r2SCAN gives trigonal Ni₄₈Ag₁₃Ge₁₇ (P3, #143) a D_calc of 9.41 g/cm^3, an E_hull (compound itself excluded from the hull) of 47 meV atom⁻¹, a cohesive energy of 4.35 eV/atom and a total density of states (TDOS) at EF of 0.49 per eV per atom.
r2SCAN predicts that rhombohedral K₄CaI₆ (R3̄c, #167) has a D_calc of 3.35 g/cm^3, an E_hull (compound itself excluded from the hull) of 13 meV atom⁻¹ and a cohesive energy of 2.92 eV/atom.
r2SCAN gives cubic PtGe₂ (Fm3̄m, #225) a D_calc of 10.38 g/cm^3, an E_hull (compound itself excluded from the hull) of 67 meV atom⁻¹, a cohesive energy of 4.75 eV/atom and a total density of states (TDOS) at EF of 0.37 per eV per atom.
r2SCAN gives B2 TiTc a D_calc of 8.20 g/cm^3, a cohesive energy of 6.00 eV/atom and a total density of states (TDOS) at EF of 0.791 per eV per atom.
r2SCAN predicts that orthorhombic V₂SiO₄ (Pnma, #62) has a D_calc of 4.21 g/cm^3, an E_hull (compound itself excluded from the hull) of 50 meV atom⁻¹ and a cohesive energy of 6.18 eV/atom.
r²SCAN+rVV10 predicts that Ag2Nb3O7F3 (Cc) has a D_calc of 5.41 g/cm^3, an E_hull (compound itself excluded from the hull) of -4 meV atom⁻¹ and a cohesive energy of 5.80 eV/atom.
r2SCAN gives HfCu6Ga6 (Immm) a D_calc of 9.04 g/cm^3, an E_hull (compound itself excluded from the hull) of -25 meV atom⁻¹, a cohesive energy of 3.83 eV/atom and a total density of states (TDOS) at EF of 0.21 per eV per atom.
r²SCAN+rVV10 gives rhombohedral AgCrSe₂ (R3m, #160) a D_calc of 6.33 g/cm^3, an E_hull (compound itself excluded from the hull) of 1 meV atom⁻¹ and a cohesive energy of 3.65 eV/atom.
r2SCAN predicts that WSi (P4/nmm) has a D_calc of 12.58 g/cm^3, an E_hull (compound itself excluded from the hull) of 6 meV atom⁻¹, a cohesive energy of 6.55 eV/atom and a total density of states (TDOS) at EF of 0.19 per eV per atom.
r2SCAN predicts that Hf10Ga7 (P-31m) has a D_calc of 11.58 g/cm^3, an E_hull (compound itself excluded from the hull) of 58 meV atom⁻¹, a cohesive energy of 5.44 eV/atom and a total density of states (TDOS) at EF of 0.65 per eV per atom.
r2SCAN gives monoclinic NaNb₈C₆As₄ (Pm, #6) a D_calc of 6.52 g/cm^3, a cohesive energy of 6.35 eV/atom and a total density of states (TDOS) at EF of 0.422 per eV per atom.
r2SCAN predicts that Zr2Cu2Zn15 (R-3m) has a D_calc of 7.82 g/cm^3, an E_hull (compound itself excluded from the hull) of 21 meV atom⁻¹, a cohesive energy of 2.36 eV/atom and a total density of states (TDOS) at EF of 0.26 per eV per atom.
r²SCAN+rVV10 gives K2W4O13 (P-3) a D_calc of 6.24 g/cm^3, an E_hull (compound itself excluded from the hull) of -5 meV atom⁻¹ and a cohesive energy of 6.21 eV/atom.
r²SCAN+rVV10 predicts that MgAl2Te2S2 (R-3m) has a D_calc of 3.62 g/cm^3, an E_hull (compound itself excluded from the hull) of 11 meV atom⁻¹ and a cohesive energy of 3.96 eV/atom.
r²SCAN+rVV10 gives trigonal CuAuTe₃ (P3m1, #156) a D_calc of 8.26 g/cm^3, an E_hull (compound itself excluded from the hull) of 100 meV atom⁻¹, a cohesive energy of 3.06 eV/atom and a total density of states (TDOS) at EF of 0.59 per eV per atom.
r2SCAN gives monoclinic CuPt₂O₃ (P2/m, #10) a D_calc of 11.37 g/cm^3, an E_hull (compound itself excluded from the hull) of 43 meV atom⁻¹, a cohesive energy of 4.53 eV/atom and a total density of states (TDOS) at EF of 0.24 per eV per atom.
r2SCAN gives NaHg (Pm-3m) a D_calc of 7.47 g/cm^3, an E_hull (compound itself excluded from the hull) of 14 meV atom⁻¹, a cohesive energy of 1.02 eV/atom and a total density of states (TDOS) at EF of 0.42 per eV per atom.
r2SCAN gives monoclinic Ca₂Hf₃O₈ (C2/m, #12) a D_calc of 6.75 g/cm^3, an E_hull (compound itself excluded from the hull) of 62 meV atom⁻¹ and a cohesive energy of 7.16 eV/atom.
r2SCAN predicts that MnCo2Al4 (R-3m) has a D_calc of 5.03 g/cm^3, an E_hull (compound itself excluded from the hull) of 21 meV atom⁻¹, a cohesive energy of 4.28 eV/atom and a total density of states (TDOS) at EF of 0.33 per eV per atom.
r²SCAN+rVV10 predicts that trigonal Ta₂CSeS (P321, #150) has a D_calc of 9.48 g/cm^3, an E_hull (compound itself excluded from the hull) of 0 meV atom⁻¹ and a cohesive energy of 7.04 eV/atom.
r2SCAN predicts that Cu9Al (Pmma) has a D_calc of 8.49 g/cm^3, an E_hull (compound itself excluded from the hull) of 23 meV atom⁻¹, a cohesive energy of 3.92 eV/atom and a total density of states (TDOS) at EF of 0.26 per eV per atom.
r2SCAN gives tetragonal Mn₃Pt₄Al (P4/mmm, #123) a D_calc of 13.82 g/cm^3, an E_hull (compound itself excluded from the hull) of 1 meV atom⁻¹, a cohesive energy of 5.35 eV/atom and a total density of states (TDOS) at EF of 0.12 per eV per atom.
r²SCAN+rVV10 predicts that rhombohedral AgIrS₂ (R3̄m, #166) has a D_calc of 7.81 g/cm^3, an E_hull (compound itself excluded from the hull) of 29 meV atom⁻¹ and a cohesive energy of 4.60 eV/atom.
r2SCAN predicts that tetragonal Tl₂MgO₄ (P4₁22, #91) has a D_calc of 8.64 g/cm^3, an E_hull (compound itself excluded from the hull) of 19 meV atom⁻¹ and a cohesive energy of 3.85 eV/atom.
r2SCAN gives tetragonal MgIr₂Be₂ (P4/mbm, #127) a D_calc of 12.07 g/cm^3, an E_hull (compound itself excluded from the hull) of -55 meV atom⁻¹, a cohesive energy of 5.29 eV/atom and a total density of states (TDOS) at EF of 0.19 per eV per atom.
r2SCAN predicts that orthorhombic HfV₂N₃ (Immm, #71) (NM calculation) has a D_calc of 9.10 g/cm^3, a cohesive energy of 6.37 eV/atom and a total density of states (TDOS) at EF of 0.58 per eV per atom.
r2SCAN predicts that trigonal NaFe₁₂Sb₆ (P3̄1m, #162) has a D_calc of 7.25 g/cm^3, an E_hull (compound itself excluded from the hull) of 52 meV atom⁻¹, a cohesive energy of 3.80 eV/atom and a total density of states (TDOS) at EF of 0.57 per eV per atom.
r²SCAN+rVV10 predicts that orthorhombic CaTbGaTe₄ (Pnma, #62) has a D_calc of 5.29 g/cm^3 and an E_hull (compound itself excluded from the hull) of 29 meV atom⁻¹.
r²SCAN+rVV10 predicts that triclinic TlSb₃(N₃)₁₂ (P1, #1) has a D_calc of 3.28 g/cm^3 and a cohesive energy of 3.97 eV/atom.
r2SCAN predicts that orthorhombic BeSnAs₂ (Pna2₁, #33) has a D_calc of 5.19 g/cm^3, an E_hull (compound itself excluded from the hull) of 9 meV atom⁻¹ and a cohesive energy of 3.44 eV/atom.
r2SCAN predicts that Th5Sn3 (P63/mcm) has a D_calc of 10.06 g/cm^3, an E_hull (compound itself excluded from the hull) of 10 meV atom⁻¹, a cohesive energy of 5.49 eV/atom and a total density of states (TDOS) at EF of 0.55 per eV per atom.
r²SCAN+rVV10 predicts that orthorhombic Rb₃VTeSe₃ (Pnma, #62) has a D_calc of 3.98 g/cm^3, an E_hull (compound itself excluded from the hull) of 10 meV atom⁻¹ and a cohesive energy of 3.44 eV/atom.